Calculated properties

When Ta₅TiC₃ (R3, No. 146) is calculated with GGA-PBEsol, the lowest zone-centre optic mode frequency (negative when imaginary) is 126.5 cm^-1, the basal-plane ρe-ph at 300 K is 36.93 micro-ohm cm, the e-ph resistivity at 300 K (I ∥ c) is 38.30 micro-ohm cm, the λ is 0.427 and the electronic mean free path ℓ at 300 K is 6.023 nm. We ran GGA-PBEsol on ZnMg₅O₆ (Amm2, No. 38) and found that its lowest zone-centre optic mode frequency (negative when imaginary) is 76.80 cm^-1, its average κL at 300 K is 25.69 W m⁻¹ K⁻¹ and its mean κ_lat of the monoisotopic crystal at T = 300 K is 26.58 W m⁻¹ K⁻¹.